With HISS+SOC, we obtain for Ni1 O6 Se1 Sr1 (space group P312) an elastic constant C33 of 175.0 GPa, an elastic constant C44 of 52.09 GPa, a Poisson's ratio (Hill average) of 0.280, a longitudinal speed of sound in a polycrystal of 6.753 km/s, a transverse speed of sound in a polycrystal of 3.733 km/s and an elastic Debye temperature of 542.0 K.

With rVV10, we obtain for Pb1 S6 Si2 Sn1 (space group P312) an elastic constant C33 of 34.97 GPa, an elastic constant C44 of 0.88 GPa and a Poisson's ratio (Hill average) of 0.356.

With BEEF-vdW, we obtain for Ba1 O8 V2 Zr1 (space group P-3m1) an elastic constant C33 of 83.70 GPa, an elastic constant C44 of 28.09 GPa, a Poisson's ratio (Hill average) of 0.300, a longitudinal speed of sound in a polycrystal of 5.237 km/s, a transverse speed of sound in a polycrystal of 2.798 km/s and an elastic Debye temperature of 359.1 K.

With DFT (PBEsol), we obtain for Zr2Ir3Al2 (space group R-3m) an elastic constant C33 of 268.0 GPa, an elastic constant C44 of 39.64 GPa, a Poisson's ratio (Hill average) of 0.370, a longitudinal speed of sound in a polycrystal of 4.757 km/s, a transverse speed of sound in a polycrystal of 2.164 km/s and an elastic Debye temperature of 281.4 K.

With DFT (PBEsol), we obtain for YNi3Ag2 (space group P6/mmm) an elastic constant C33 of 271.3 GPa, an elastic constant C44 of 50.85 GPa, a Poisson's ratio (Hill average) of 0.310, a longitudinal speed of sound in a polycrystal of 5.061 km/s, a transverse speed of sound in a polycrystal of 2.658 km/s and an elastic Debye temperature of 354.8 K.

With DFT (PBEsol), we obtain for O2 Zr1 (space group P42/nmc) (at 5 gigapascals) an elastic constant C33 of 365.0 GPa, an elastic constant C44 of 48.63 GPa, a Poisson's ratio (Hill average) of 0.315, a longitudinal speed of sound in a polycrystal of 7.344 km/s, a transverse speed of sound in a polycrystal of 3.817 km/s and an elastic Debye temperature of 575.0 K. In experiments on O2 Zr1 (phase not stated) at ambient pressure, the longitudinal speed of sound is 7020 m/s, or 7.02 km/s (ceramic, sample density 5.70 g/cm3) and the transverse speed of sound is 3660 m/s (ceramic, sample density 5.70 g/cm3). In experiments on O2 Zr1 (tetragonal, P42/nmc) at ambient pressure, the Poisson's ratio is 0.31 (TZP ceramic).

With hybrid DFT (HSE06), we obtain for BaCo2SbAs (space group I4mm) an elastic constant C33 of 90.84 GPa, an elastic constant C44 of 52.15 GPa, a Poisson's ratio (Hill average) of 0.232, a longitudinal speed of sound in a polycrystal of 4.377 km/s, a transverse speed of sound in a polycrystal of 2.585 km/s and an elastic Debye temperature of 310.4 K.

Calculations on Au2 Ge1 La1 Si1 (space group I4mm) with HISS yield an elastic constant C33 of 182.5 GPa, an elastic constant C44 of 73.62 GPa, a Poisson's ratio (Hill average) of 0.281, a longitudinal speed of sound in a polycrystal of 4.245 km/s, a transverse speed of sound in a polycrystal of 2.341 km/s and an elastic Debye temperature of 286.2 K.

Calculations on As1 S3 Y4 (space group I4/mmm) with DFT (PBEsol) yield an elastic constant C33 of 242.4 GPa, an elastic constant C44 of 31.63 GPa, a Poisson's ratio (Hill average) of 0.269, a longitudinal speed of sound in a polycrystal of 5.718 km/s, a transverse speed of sound in a polycrystal of 3.216 km/s and an elastic Debye temperature of 384.7 K.

With DFT (PBEsol), we obtain for Ge2 Nb1 Ta2 (space group P4/mbm) an elastic constant C33 of 279.1 GPa, an elastic constant C44 of 130.4 GPa, a Poisson's ratio (Hill average) of 0.296, a longitudinal speed of sound in a polycrystal of 5.173 km/s, a transverse speed of sound in a polycrystal of 2.785 km/s and an elastic Debye temperature of 364.9 K.

With hybrid DFT (HSE06), we obtain for Sr2PtCu3 (space group R-3m) an elastic constant C33 of 105.4 GPa, an elastic constant C44 of 29.15 GPa, a Poisson's ratio (Hill average) of 0.374, a longitudinal speed of sound in a polycrystal of 3.309 km/s, a transverse speed of sound in a polycrystal of 1.485 km/s and an elastic Debye temperature of 184.2 K.

Calculations on C1 Ga2 Re2 Y1 (space group P4/mmm) with DFT (PBEsol) yield an elastic constant C33 of 268.0 GPa, an elastic constant C44 of 70.01 GPa, a Poisson's ratio (Hill average) of 0.286, a longitudinal speed of sound in a polycrystal of 5.393 km/s, a transverse speed of sound in a polycrystal of 2.954 km/s and an elastic Debye temperature of 393.8 K.

With DFT (PBEsol), we obtain for As1 Ga1 O4 (space group I-4) an elastic constant C33 of 39.20 GPa, an elastic constant C44 of 15.52 GPa, a Poisson's ratio (Hill average) of 0.260, a longitudinal speed of sound in a polycrystal of 3.464 km/s, a transverse speed of sound in a polycrystal of 1.973 km/s and an elastic Debye temperature of 258.1 K.

Calculations on Pb1 Si5 Sn2 (space group P-42m) with hybrid DFT (HSE06) yield an elastic constant C33 of 112.0 GPa, an elastic constant C44 of 55.61 GPa, a Poisson's ratio (Hill average) of 0.228, a longitudinal speed of sound in a polycrystal of 5.198 km/s, a transverse speed of sound in a polycrystal of 3.084 km/s and an elastic Debye temperature of 344.9 K.

With DFT (PBEsol), we obtain for C1 Hf1 N3 Nb3 (space group I4mm) an elastic constant C33 of 628.1 GPa, an elastic constant C44 of 116.7 GPa, a Poisson's ratio (Hill average) of 0.273, a longitudinal speed of sound in a polycrystal of 7.419 km/s, a transverse speed of sound in a polycrystal of 4.148 km/s and an elastic Debye temperature of 620.5 K.

Calculations on F6 Li1 Rb1 Zr1 (space group P312) with hybrid DFT (HSE06) yield an elastic constant C33 of 33.08 GPa, an elastic constant C44 of 11.06 GPa, a Poisson's ratio (Hill average) of 0.301, a longitudinal speed of sound in a polycrystal of 3.518 km/s, a transverse speed of sound in a polycrystal of 1.878 km/s and an elastic Debye temperature of 239.9 K.